Crystal  Space group  System  Theory  Remark  Result
pristine wurtzite ZnO(10-10)  -  surface O atom (bonded to H and 3 Zn; level with the adsorbate-free surface's top heavy atom) beside reacted HCl (split into Cl (on Zn) and H (on O)), coverage = 0.75/nm2  r2SCAN+rVV10  other products may be lower  oxygen–hydrogen bond length 0.97 angstrom; smallest bond length d(O–Zn) 2.01 angstrom; d_max(O–Zn) 2.08 angstrom
monoclinic hafnium oxide  P21/c, no. 14  complex of an O vacancy and an Al dopant on a Hf site, 3-fold Hf-coordinated O site, mean distance 2.08 Å, total magnetic moment 1 μB for q = +2 and 0 μB for q = +1, metastable configuration for q = +1  DD-r2SCAN  -  configuration coordinate displacement ΔQ for the +2/+1 transition 5.19 amu^½ Å; largest atomic displacement between the +2 and +1 charge states 0.51 angstrom
β-Ga2O3  C2/m  Sr on Ga's site, charge +2, spin 3/2, on the Ga site with 6 O at a mean 2.00 Å, about Cs symmetry, nucleus: O with 2 Ga at 1.88 to 2.04 Å and 1 Sr at 2.39 Å, with the most spin, mean of 2 alike  DD-PBE0 on HSE06 geometries  a lower, rearranged state exists; a state with opposed spins is lower; the ground state is unsure  ¹⁷O hyperfine coupling (Axx + Ayy + Azz)/3 -31.7 MHz; anisotropic part b of the ¹⁷O hyperfine interaction (A∥ = a_iso + 2b) -30.6 MHz; quadrupolar coupling constant χ of oxygen-17 -9.25 MHz; atomic spin population (Voronoi partitioning) 0.593 electrons
an extra F atom in amorphous WN  -  in one cell, at the highest saddle of the easiest endless path, with nearby atoms W 1.99, W 2.13, W 2.14, N 2.26, N 2.27 Å away, without zero-point energy  r2SCAN  not checked against measurements; a cell of the glass isn't fully settled; the settled glass's own saddles weren't calculated, which makes the barrier unsure; a most stable site has a host atom moved to another place, and a lower one may have been missed; for H in metallic glasses such barriers are mostly above the measured ones; a learned potential made the glass  activation energy for diffusion 2.86 eV
amorphous In2O3 (a-In2O3)  -  O atom (bonded to 4 In; 3.02 Å from the defect) at interstitial H (charge +1; as a hydroxyl; nearest metals In at 2.4 Å, In at 2.6 Å, In at 2.7 Å, In at 2.9 Å and In at 3.0 Å)  LAK on r2SCAN geometries  such values missed their lab check; a learned potential made the glass  ¹⁷O C_Q 1.85 MHz
hydroxylated hexagonal La2O3(0001) surface with 10.0 OH/nm²  -  band of the O-H stretch of OH bonded to three La (one mode per cell) at the reacting site after the step O-H* + O-HfCl3* → (O)2HfCl2* + HCl (earlier: HfCl4 binds at O-H and loses Cl as HCl), A_cell = 1.2 nm²  PBEsol  one of several forms of this termination; the product may have lower forms  average length of the bonds undergoing the stretching vibration 0.972 angstrom
amorphous phase of In-Ga-Zn-O with 1:4:1 cation stoichiometry  -  Zn atom (bonded to 4 O; to 5 O without the defect; 3.34 Å from the defect) at an O vacancy holding two H (charge 0; as two H on metals; the missing O was bonded to 3 Ga; nearest metals Ga at 2.1 Å, Ga at 2.3 Å, Ga at 2.9 Å, Zn at 3.0 Å and Ga at 3.2 Å)  LAK on r2SCAN geometries  such values missed their lab check; a learned potential made the glass; includes a lasting rearrangement of the glass  C_Q(⁶⁷Zn) -17.9 MHz
zinc sulfide  F-43m, no. 216  N_S substitutional defect at a 30° Shockley partial with S core, Burgers vector 1/6⟨112⟩, line along ⟨110⟩, glide plane (111), core structure: glide set, unreconstructed, one defect per 15.2 Å of line  HSE06 on r2SCAN geometries  the same calculation in r2SCAN missed its lab check in Si; only the best place tried, as it's hardly bound or is repelled; includes the potential of a charged line, which depends on the cell  binding energy to the dislocation (positive = attractive) for a mid-gap Fermi level, charge state +1 at the core and -1 in the bulk 0.13 eV
sapphire (alumina)  -  complex of a Si dopant on an Al site and a C dopant on an O site, charge 0, spin 1/2, about C1 symmetry, nucleus: O with 4 Al at 1.86 to 1.97 Å, 2.73 Å from the atom with the most spin  HSE06  -  ¹⁷O hyperfine coupling (Axx + Ayy + Azz)/3 -28.1 MHz; anisotropic part b of the ¹⁷O hyperfine interaction (A∥ = a_iso + 2b) -5.84 MHz; quadrupolar coupling constant χ of oxygen-17 2.36 MHz; asymmetry of the EFG tensor 0.49; atomic spin population (Voronoi partitioning) 0.040 electrons; s-orbital spin population in the atom's PAW sphere 0.003 electrons
Si2N2O  Cmc21  vanadium (V, which isn't a vacancy) on Si's site, charge -2, spin 3/2, about C1 symmetry, nucleus: Si with 1 O at 1.64 Å and 3 N at 1.65 to 1.75 Å, 3.1 Å from the atom with the most spin  DD-PBE0 on HSE06 geometries  the isotropic part lacks core polarization  ²⁹Si a_iso -8.66 MHz; anisotropic HF interaction constant b for ²⁹Si (defined by A∥ = a + 2b) -0.60 MHz
the reaction cyclo[CH(O)CHCH2CH2CHCH]* → chd* + O* on Ir(100)  -  chd: 1,3-cyclohexadiene  harmonic transition-state theory on rev-vdW-DF2  this method missed its lab check on barriers  decadic logarithm of the forward rate coefficient in s⁻¹ at 200 °C 4.4; decadic logarithm of the forward rate coefficient in s⁻¹ at 300 °C 5.9; decadic logarithm of the forward rate coefficient in s⁻¹ at 400 °C 7.0; log10(k_rev/s⁻¹) at 300 °C, per site at unit coverages 0.7
tausonite (strontium titanate)  -  Bi dopant on a Sr site  DD-RSH-CAM + a hydrogenic model with r2SCAN's band mass  spin-orbit coupling matters here, and is left out  charge-state transition level (+1/0) referenced to the VBM 4.27 eV; charge-state transition level (+1/0) under the CBM 0.00 eV
orthorhombic Hf0.5Zr0.5O2(100) film on an amorphous SiO2 substrate  -  O vacancy with added H (charge +3; 1.4 Å into the amorphous SiO2 from the interface; nearest its centre are H at 0.0 Å, O at 1.0 Å and O at 1.8 Å) in a stack  PBEsol on HSE06 geometries  atoms' shifts narrowly missed their lab check; one small model of the interface; the alloy is an ordered stand-in; includes a wider rearrangement of the stack; atoms move off their sites; the passivant doesn't stay bonded at the defect  Si 2p ΔBE due to the defect (initial state, single atom, r = 3.2 Å from the defect centre) 1.02 eV; defect-induced ΔEB(O 1s) (initial state, one atom 3.3 Å from the defect center, lower of 2 distinct values there) 0.71 eV; defect-induced initial-state O 1s binding-energy shift for one atom 3.3 Å from the defect center (higher-valued of 2 site types at that distance) 1.39 eV; O 1s ΔBE due to the defect (initial state, single atom, r = 3.4 Å from the defect centre) 0.57 eV
diamond cubic Si  Fd-3m  As on Si's site next to interstitial Ni, net spin 0 μB at charge +1 and 1 μB at charge 0  HSE06 + one-dimensional multiphonon theory  the pair isn't bound at some charges; depends on the cell's size; from an extrapolated curve; such values missed their lab check badly, and real capture can be far faster  σn(T = 300 K) for direct multiphonon capture of an electron at a defect of charge +1 1.3e-14 cm²; σn(T = 150 K) for direct multiphonon capture of an electron at a defect of charge +1 2.2e-14 cm²; σn(T = 450 K) for direct multiphonon capture of an electron at a defect of charge +1 9.8e-15 cm²; Cn (300 K, direct multiphonon capture, defect charge q = +1 before capture) 2.8e-07 cm³/s; activation energy of the electron capture cross-section near 300 K, charge state +1 -0.02 eV
reaction RhO(Cp)* → RhO* + (Cp)* on Rh(100)  -  -  harmonic transition-state theory on rev-vdW-DF2  this method missed its lab check on barriers; a bond is so stretched that an adsorbate may be little more than its pieces  decadic logarithm of the forward rate coefficient in s⁻¹ at 200 °C 5.4; decadic logarithm of the forward rate coefficient in s⁻¹ at 300 °C 6.6; decadic logarithm of the forward rate coefficient in s⁻¹ at 400 °C 7.5
non-crystalline Na2Si2O5  -  one Ar atom, at one cell's bottleneck, in a ring of 2 Na, 5 Si and 7 O atoms, centred 1.3 Å from the nearest atom of the undisturbed glass, closest contact Ar to O 2.60 Å  r2SCAN on r2SCAN+rVV10 geometries  not checked against measurements; a learned potential made the glass; bonds of the glass change  energy barrier for permeation from the gas phase to the highest saddle point on the most favourable path through the glass 1.68 eV; energy barrier for diffusion along the easiest path through the glass (highest point minus lowest-energy site) 1.37 eV
wurtzite aluminum nitride  -  complex of a N vacancy and a Hf dopant on an Al site, charge 0, spin 1, about Cs symmetry, nucleus: Al with 4 N at 1.87 to 1.90 Å, 5.31 Å from the atom with the most spin, mean of 2 alike  r2SCAN on HSE06 geometries  the isotropic part lacks core polarization  isotropic ²⁷Al HFCC 11.8 MHz; ²⁷Al dipolar hyperfine coupling b (A∥ = a_iso + 2b) 0.95 MHz
amorphous phase of In-Ga-Zn-O with 5:1:3 cation stoichiometry  -  O atom (neighbours Ga at 2.00 Å (which has 6 O), In at 2.14 Å (6 O), In at 2.19 Å (6 O), In at 2.25 Å (5 O)), quenched sample no. 6, free of defects, convolved with a 1 eV broadening function, energies calibrated on the observed peak of ZnO  r2SCAN with half a core hole  such values missed their lab check; a learned potential made the glass  O K-edge absorption onset at a cross section of 0.25 Mb 531.71 eV; centre of gravity of the oxygen K-edge X-ray absorption spectrum over 528–548 eV 538.92 eV; energy position of peak 1 of 5 in the O K-edge X-ray absorption near-edge structure 533.4 eV; O K-edge XAS peak position (peak 2 of 5) 535.5 eV; oxygen K-edge NEXAFS peak position (3rd peak out of 5) 537.9 eV; O K-edge XAS peak position (4th of 5 peaks) 540.6 eV
TaN(10-11) surface reaction Ta(CH3)3(NH2)Cl2* → Ta(CH3)3(NH)Cl2* + H* (ε phase, N-terminated slab)  -  -  r2SCAN+rVV10//rev-vdW-DF2  the same calculation in rev-vdW-DF2 missed its lab check; a bond is so stretched that an adsorbate may be little more than its pieces; a pose with a barely broken bond is lower  transition-state energy relative to the adsorbed reactant 2.31 eV
zircon-type ZrSiO4  -  complex of a Si vacancy and a P dopant on a Si site, charge -3, atom: O with 1 P at 1.55 Å and 2 Zr at 2.20 to 2.39 Å, 1.5 Å from the defect  r2SCAN ΔSCF  such values missed their lab check  O 1s core-electron binding energy shift (ΔCEBE) relative to the pristine lattice 0.39 eV; O 1s initial-state CLS vs. defect-free bulk 0.21 eV; final-state term of the O 1s CLS (referenced to the defect-free bulk) 0.18 eV
monoclinic ZrO2  P21/c  La on Zr's site next to Ti on Zr's site, charge 0, spin 1/2, about C1 symmetry, nucleus: O with 3 Zr at 2.05 to 2.18 Å, 2.71 Å from the atom with the most spin  HSE06  a lower, rearranged state exists  p-projected spin magnetization within the atom's PAW sphere 0.018 electrons
indium zinc oxide (amorphous, 1 In per 5 Zn)  -  O atom (bonded to 4 Zn at 1.93 to 2.20 Å), quenched structure 3, no defects  HSE06 on r2SCAN geometries  such values missed their lab check; a learned potential made the glass  ¹⁷O C_Q 4.27 MHz
monolayer SnS2 on a polar monolayer of CuGaP2Se6  -  √3×√3 on 1×1 cells, rotated by 30°, the polar layer strained to fit, the polar layer's dipole towards SnS2, which lies on its side with the Cu  r2SCAN+rVV10  not checked against measurements  binding energy per area between adjacent layers 17.01 meV Å⁻²; vertical distance between the nearest atomic planes of adjacent layers 3.180 angstrom; vacuum-to-vacuum electrostatic potential step (top minus bottom) 0.186 V; sheet density of electrons donated to SnS2 by the polar layer 5.85 ×10¹² cm⁻²
CpTa(CO)4 + CH3OH gas-phase protolysis to Ta(CH3O)(CO)4 + CpH  -  -  PBE0-D3(BJ)//ωB97X-D3(BJ)  the same calculation in ωB97M-V missed its lab check on activation energies; the saddle lies below the separated products  Δ‡H at 298 K (singlet PES, referenced to separated reactants) 105.3 kJ/mol
amorphous phase of In-Ga-Zn-O with 4:2:3 cation stoichiometry  -  O atom (bonded to 1 In and 3 Zn; 3.09 Å from the defect) at interstitial H (charge -1; as H on metal; nearest metals Zn at 1.6 Å, In at 2.0 Å, Zn at 2.7 Å, Zn at 2.8 Å and Zn at 3.1 Å)  r2SCAN  not checked against measurements; a learned potential made the glass; usually not the lowest form at this charge; includes a lasting rearrangement of the glass; without the cell's charged background, about 0.2 eV higher per unit of positive charge; with the core hole its sign may differ  initial-state O 1s binding energy relative to the average for oxygen in the defect-free film 0.35 eV; initial-state contribution to the O 1s binding energy shift, referenced to the same atom with no defect present -0.11 eV
rutile titanium dioxide  P42/mnm, no. 136  Pt dopant on a Ti site, charge +2, spin 1, about C1 symmetry, nucleus: Pt with 6 O at 1.91 to 1.97 Å, part of the defect, 1.91 Å from the atom with the most spin  DD-PBE0 on HSE06 geometries  -  atomic spin population (Voronoi partitioning) 0.515 electrons
H interstitial in amorphous In-Hf-O (In:Hf = 5:1)  -  Δμ = 0 relative to ½H2, EF = CBM, sample 6 with 155 atoms  DD-PBE0  a learned potential made the glass; not checked against measurements  defect formation energy at the lowest-energy site, q = +1 -1.06 eV; formation energy at the energetically preferred site for net charge -1, taking only the hydride form for the -1 state 0.63 eV
cobalt  Fm-3m, no. 225  substitutional-interstitial Mn-N pair (Mn on the Co site), 3.07 Å pair in a 108-site cell, 3 host atoms common to both first shells, N–Co coordination number 6  RPBE on rescaled r2SCAN geometries  not checked against measurements  binding energy (positive for attraction) 0.038 eV
hafnium diboride  P6/mmm, no. 191  vacancy-mediated Bi diffusion, replacing hafnium, with a hafnium-site vacancy as its partner  r2SCAN  not checked against measurements; an upper bound; activation energies built on it missed their lab check  in-plane migration barrier, (001) plane 5.83 eV; upper bound on the migration barrier for three-dimensional diffusion 8.96 eV; energy of the highest solute–vacancy exchange transition state above the lowest-energy solute–vacancy pair 1.15 eV
aqueous Si-Si bond cleavage of SiH2-Si by F⁻ plus NH4⁺, ten-atom silicon cage capped with H, edge site, as on the (100) face (cluster model)  -  3 more waters included explicitly, 1 mol dm⁻³ etchant with its components already associated, proceeds associatively  PBE0-D3(BJ)/SMD//B3LYP-D4  this method missed its lab check  free energy of the pre-reaction complex with respect to the isolated reactants at 25 °C 24.9 kJ/mol; G(TS1) − G(separated reactants) for Si–F formation at 25 °C 57.8 kJ/mol; Gibbs free energy of the first intermediate (adduct) relative to the separated reactants at 25 °C 52.6 kJ/mol; ΔG(separated reactants → TS2) for Si–Si bond cleavage at 25 °C 103.9 kJ/mol; second-intermediate free energy referenced to the free reactants (bond broken, entering group bonded to the centre, 25 °C) 79.9 kJ/mol; ΔG‡ of TS3 for Si–O formation with H transfer at 25 °C, measured from the separated reactants 104.5 kJ/mol
titanium  P63/mmc, no. 194  vacancy-trapped phosphorus, P adjacent to 12 Ti  r2SCAN  -  energy quantum of the softest of the three localised phosphorus vibrations with the host held fixed 25 meV; second-lowest of the three local vibrational mode energies of P (host atoms fixed) 25 meV; energy of the highest of the three local vibrational modes of P in a frozen host lattice 29 meV
the reaction CH3COH* → CH3CO* + H* on Pt(111)  -  -  rev-vdW-DF2  this method missed its lab check  transition-state energy relative to the adsorbed reactant 0.22 eV